Simulation summary

crystal, space group, system, functional, remark, result
SnTeS4, "Pmn2_1, no. 31", "sheet, 2 layers thick", r²SCAN+D3(BJ), doubtful, electron effective mass m* 0.44 m_0
Ti6IrGe2, "P-62m, no. 189", "O(i)×, 27-atom supercell, referenced to the pure elements", DFT-HSE06, doubtful: it includes the strain energy of another functional's geometry, E_f -3.70 eV
Cu2HfAs2, P-3m1, -, PET-OMAD-S (machine-learned potential), -, cell volume per atom 16.6 Å3/atom
LiCrSe2, "P-3m1, no. 164", "(11-20) slab, 10.9 Å thick film", r²SCAN+rVV10, -, net spin moment 0.75 Bohr magnetons per atom
Ga2S2Te, "I4_1md, no. 109", "P(S), 1/12 substitution", DFT-PBEsol, doubtful, total spin moment ms of the cell 0.331 Bohr magnetons; maximum site-projected spin moment 0.054 Bohr magnetons
MgVPd14, "P4/mmm, no. 123", -, DFT-PBEsol, -, electronic DOS in a window of about ±0.4 eV centered on the Fermi energy 1.181 states/eV per atom; spin polarisation near the Fermi level 4.64 %; maximum site-projected spin moment 0.444 Bohr magnetons
Zr2Sb, "I4/mmm, no. 139", "(100) slab, 8.2 Å thick film", DFT-HSE06, -, work function 3.70 eV
FrKAg2Te2, "P-3m1, no. 164", -, HISS, -, calculated largest Eg near the Fermi energy 1.555 eV; calculated energy gap between occupied and unoccupied states 1.555 eV
TlInF3, "I4/mmm, no. 139", "(100) slab, 8.6 Å thick film", DFT-PBEsol, -, E_vac − E_VBM 5.75 eV
ZnGaBi, "F-43m, no. 216", "(110) slab, 18.6 Å thick film", DFT-HSE06, -, calculated E_gap 0.00 eV
MnFeNiGa, "F-43m, no. 216", "(110) slab, 4.0 Å thick film", DFT-r2SCAN, -, calculated E_gap 0.00 eV
Mg3Y3CuSi2, "P-62m, no. 189", "Lu(Y), 1/9 substitution", DFT-PBEsol, -, electronic DOS in a window of about ±0.4 eV centered on the Fermi energy 0.377 states/eV per atom